the aqueous conversion of [Mo(C2O4)(OH)2(H2O)2] (distorted octahedral, triplet, ligand bound by 2 carboxyl O) to [MoO(C2O4)(H2O)3] (octahedral, singlet, ligand bound by 2 carboxyl O), balanced by liquid water; ligand, in any protonation state: oxalate | ωB97M-V/SMD//B3LYP-D4 with no outer waters (remark: not checked against measurements) | ΔG⦵ at 25 °C -7.4 kJ mol⁻¹
aqueous conversion of [Sr(C4H5O6)(H2O)7]⁺ (dodecahedral, singlet, ligand bound by 1 carboxyl O, protonated at alcohol O ×2 and carboxyl O) to [Sr(C4H5O6)(H2O)6]⁺ (capped square antiprismatic, singlet, ligand bound by 2 alcohol OH and 1 carboxyl O, protonated at carboxyl O and coordinated alcohol O ×2), balanced by liquid water; ligand, in any protonation state: L-tartrate | LC-ωPBE-D3(BJ)/SMD//B3LYP-D4 with no outer waters (remark: not checked against measurements) | ΔG⦵ at 25 °C 6.8 kJ mol⁻¹
aqueous conversion of [Y(C2H5O7P2)(H2O)6] (square antiprismatic, singlet, ligand bound by 2 phosphoryl O, protonated at alcohol O and phosphoryl O) to [Y(C2H5O7P2)(H2O)5] (dodecahedral, singlet, ligand bound by 3 phosphoryl O, protonated at alcohol O and phosphoryl O), balanced by liquid water; ligand, in any protonation state: 1-hydroxyethane-1,1-diphosphonate | ωB97M-V/SMD//B3LYP-D4 with no outer waters (remark: not checked against measurements) | ΔG⦵ at 25 °C -5.5 kJ mol⁻¹
aqueous conversion of [HfF4(H2O)4] (dodecahedral, singlet) to [HfF4(H2O)2] (octahedral, singlet), stoichiometry completed with H₂O(l) | LC-ωPBE-D3(BJ)/SMD//B3LYP-D4 with no outer waters (remark: not checked against measurements) | ΔG⦵ at 25 °C -41.8 kJ mol⁻¹
aqueous conversion of [Hf(C3H2O4)(OH)(H2O)5]⁺ (dodecahedral, singlet, ligand bound by 2 carboxyl O) to [Hf(C3H2O4)(OH)(H2O)4]⁺ (pentagonal bipyramidal, singlet, ligand bound by 2 carboxyl O), balanced by liquid water; ligand, in any protonation state: malonate | ωB97M-V/SMD//B3LYP-D4 with 12 explicit outer waters and a learned potential's vibrations (remark: not checked against measurements; unsure by about 10 kJ/mol) | ΔG⦵ at 25 °C 9.0 kJ mol⁻¹
aqueous conversion of [Ta(C6H5O)(OH)5]⁻ (octahedral, singlet, ligand bound by 1 phenolic O) to [TaO(C6H5O)(OH)3]⁻ (square pyramidal, singlet, ligand bound by 1 phenolic O), balanced by liquid water; ligand, in any protonation state: phenolate | r²SCAN-D4/SMD//B3LYP-D4 with no outer waters (remark: not checked against measurements) | ΔG⦵ at 25 °C 5.6 kJ mol⁻¹
aqueous conversion of [VO(C6H5O7)(OH)(H2O)]⁻ (distorted octahedral, singlet, ligand bound by 1 alcohol O and 2 carboxyl O, protonated at carboxyl O) to [VO2(C6H6O7)(H2O)]⁻ (trigonal bipyramidal, singlet, ligand bound by 1 alcohol O and 1 carboxyl O, protonated at carboxyl O ×2), balanced by liquid water; ligand, in any protonation state: citrate | LC-ωPBE-D3(BJ)/SMD//B3LYP-D4 with no outer waters (remark: not checked against measurements) | ΔG⦵ at 25 °C -6.0 kJ mol⁻¹
aqueous conversion of [TaO(C2H4NO2)(OH)4]²⁻ (distorted octahedral, singlet, ligand bound by 1 amine N) to [TaO2(C2H4NO2)(OH)2]²⁻ (octahedral, singlet, ligand bound by 1 amine N and 1 carboxyl O), balanced by liquid water; ligand, in any protonation state: glycinate | ωB97M-V/SMD//B3LYP-D4 with no outer waters (remark: not checked against measurements) | ΔG⦵ at 25 °C 4.9 kJ mol⁻¹
aqueous conversion of [In(C6H18N4)(H2O)2]³⁺ (distorted octahedral, singlet, ligand bound by 4 amine N) to [In(C6H19N4)(OH)(H2O)2]³⁺ (octahedral, singlet, ligand bound by 3 amine N, protonated at amine N), balanced by liquid water; ligand, in any protonation state: triethylenetetramine | r²SCAN-D4/SMD//B3LYP-D4 with no outer waters (remark: not checked against measurements) | ΔG⦵ at 25 °C 2.5 kJ mol⁻¹
the aqueous conversion of [Sr(C2HO4)(H2O)6]⁺ (dodecahedral, singlet, ligand bound by 2 carboxyl O, protonated at carboxyl O) to [Sr(C2HO4)(H2O)7]⁺ (dodecahedral, singlet, ligand bound by 1 carboxyl O, protonated at carboxyl O), balanced by liquid water; ligand, in any protonation state: oxalate | r²SCAN-D4/SMD//B3LYP-D4 with no outer waters (remark: not checked against measurements) | ΔG⦵ at 25 °C 13.8 kJ mol⁻¹
aqueous conversion of [WO3(C2H4O2)(H2O)]²⁻ (distorted octahedral, singlet, ligand bound by 2 alcohol O) to [WO3(C2H4O2)]²⁻ (trigonal bipyramidal, singlet, ligand bound by 2 alcohol O), balanced by liquid water; ligand, in any protonation state: ethylene glycol | ωB97M-V/SMD//B3LYP-D4 with no outer waters (remark: not checked against measurements) | ΔG⦵ at 25 °C -13.0 kJ mol⁻¹
aqueous conversion of [LaBr(H2O)7]²⁺ (square antiprismatic, singlet) to [LaBr(H2O)9]²⁺ (bicapped square antiprismatic, singlet), stoichiometry completed with H₂O(l) | PBE0-D3(BJ)/SMD//B3LYP-D4 with no outer waters (remark: not checked against measurements) | ΔG⦵ at 25 °C 22.1 kJ mol⁻¹